First-principles data

CuBiO3 (R-3c) was studied in MACE-MPA-0 (machine-learned potential), where its E_f equals -0.92 eV per atom. Within PBEsol, the neutral In_Al defect in InAlSb2 (P-4m2) (32-atom host supercell) is found to have a calculated widest DOS gap near the Fermi level EF of 0.453 eV and a calculated HOMO-LUMO gap of 0.453 eV.